Computed values

[r²SCAN] Al1 Ga1 N2 (space group P4/nmm), 4 + 4 superlattice: mean lattice thermal conductivity at 300 K = 14.04 W/(m K), lattice thermal conductivity across the c axis at 300 K = 14.63 W/(m K), lattice thermal conductivity along the c axis at 300 K = 12.85 W/(m K), mean lattice thermal conductivity at 300 K with a single isotope of each element = 14.11 W/(m K)
[r²SCAN] BeGeN2 (space group I-42d): lattice constant a = 4.182 Å, lattice constant c = 8.439 Å, density = 4.934 g/cm³, mean distance to the nearest neighbour = 1.796 Å, shortest distance from Be to its first shell of neighbours = 1.774 Å, longest distance from Be to its first shell of neighbours = 1.774 Å
[PET-OMat-S (machine-learned potential)] Mn1 O6 Sn1 Sr2 (space group I4/m), +2.4% biaxial strain in the (001) plane, other dimensions held: lowest optical phonon at the zone centre (negative if imaginary) = -82.27 cm⁻¹
[OFR2] AgAl2Te3I (space group Cm): volume = 32.5 Å³/atom
[GGA-PBEsol] C2 Hf1 Mo3 N2 (space group P3m1): density of states within about 0.2 eV of the Fermi level = 0.324 states/eV per atom, shear modulus (Hill average) = 214.4 GPa, Young's modulus (Hill average) = 528.8 GPa, elastic constant C11 = 547.9 GPa, elastic constant C12 = 179.9 GPa, elastic constant C13 = 203.4 GPa
[PET-OMat-S (machine-learned potential)] KNaLiAs (space group R3m): volume = 28.8 Å³/atom
[N12] rock-salt CdS (space group Fm-3m), +1% uniaxial strain along [110]: energy relative to the unstrained cell = 0.429 meV/atom, uniaxial stress, positive in tension = 0.897 GPa
[mBJ] Ga2 N4 Sn1 Zn1 (space group Pmm2): mean electron mass = 0.16 m_e